Simulation summary

DFT (PBEsol) gives CoLi2Mn2O8 in No. 12 (remark: doubtful) a DOS within ~0.4 eV of EF of 0.370 states/eV per atom, a spin polarization near EF of 70.05 % and a largest local magnetic moment (spin contribution) of 2.245 Bohr magnetons.
Experimentally, unstrained MgS4Y2 (phase not stated) has a band gap of 2.38 eV (monoclinic). GW (G₀W₀@PBEsol) predicts that MgS4Y2 in No. 187 (in the MgY2Se4 lattice) has a calculated energy gap of 3.42 eV.
DFT (PBEsol) predicts that an atomically thin sheet of Bi3SbTe6 (isotropic in-plane strain of -1.2%) has an E(ε) − E(0) of 2.345 meV/atom and an average in-plane stress (tensile positive) of -0.909 N/m.
DFT (PBE) gives C2VZr in No. 166 (uniaxial ε_[11-20] = -3.6%, ε⊥ = 0) an average distance from each atom to its closest neighbor of 2.141 Å, a minimum distance from C to its nearest neighbors of 2.098 Å and a maximum first-shell C–neighbour separation r_max of 2.296 Å.
PET-MAD-S 1.6 (machine-learned potential) gives LiPdZn2 in Fm-3m (at 5 GPa) a mean atomic volume of 13.1 Å3/atom.
Experimentally, unstrained HfN (rock salt, Fm-3m) has a bulk modulus of 306 GPa (from single-crystal elastic constants). PET-MAD-S 1.6 (machine-learned potential) predicts that rock salt HfN in No. 225 (in the ScN lattice) has a compression modulus of 272 GPa.
When CrO3Sr (tetragonal perovskite, P4/mmm) is measured, the ordered moment is 0.8 μB (for Cr, minority tetragonal phase). optB88-vdW gives cubic perovskite CrO3Sr in No. 221 a largest local magnetic moment (spin contribution) of 1.477 Bohr magnetons.
r²SCAN+rVV10 gives C2GeSi in No. 160 an a of 3.150 Å, a cell parameter along the c axis of 20.99 Å, a crystal density of 3.445 g cm⁻³ and an average distance from each atom to its closest neighbor of 1.819 Å.
rSCAN predicts that VTaGe4 in Pmc21 has a DOS within ~0.4 eV of EF of 0.538 states/eV per atom.
DFT (PBEsol) predicts that karrooite (MgTi2O5) in Cmcm (+4.5% shear strain between [010] and [001]) has an average distance from each atom to its closest neighbor of 1.880 Å, a minimum distance from O to its nearest neighbors of 1.803 Å and a maximum first-shell O–neighbour separation r_max of 2.258 Å.
PET-OMat-S (machine-learned potential) predicts that IrNiSiZn in No. 216 (under an applied pressure of 6 GPa) has a mean atomic volume of 12.5 Å3/atom.
MS2 gives LiGaO2 in Imma (remark: doubtful: it includes the strain energy of another functional's geometry) a ΔHf of -2.03 eV per atom.
DFT (PBEsol) predicts that Sb2SeTe in No. 166 (remark: doubtful) has a mean Fermi speed of 10.45 10⁵ m/s.
Experimentally, unstrained Se2Sn (CdI2 type, P-3m1) has a band gap of 1.03 eV (single crystal, 77 K, indirect, forbidden transitions, phonon energy ignored, optical absorption edge). GW (G₀W₀@LDA) gives 1T-Se2Sn (biaxial ε∥ = +2%, (0001) plane) a calculated energy gap of 0.42 eV.
DFT (PBE) gives Ge2Sb2Te5 in No. 1 a mean atomic volume of 33.1 Å3/atom.
Measurements on unstrained CSi (2H wurtzite, P63mc) find a density of 3.2 g/cm³ (single crystal, X-ray density, X-ray diffraction). Measurements on unstrained CSi (2H, P63mc) find a = 3.076, c = 5.058 Å. DFT (PBEsol) predicts that wurtzite CSi (biaxial ε∥ = +1.5%, (10-10) plane) has a cell parameter along the c axis of 5.126 Å, a crystal density of 3.135 g cm⁻³, an average distance from each atom to its closest neighbor of 1.890 Å, a minimum distance from Si to its nearest neighbors of 1.890 Å, a maximum first-shell Si–neighbour separation r_max of 1.922 Å and an out-of-plane strain ε⊥ for the (10-10) orientation of -0.472 %.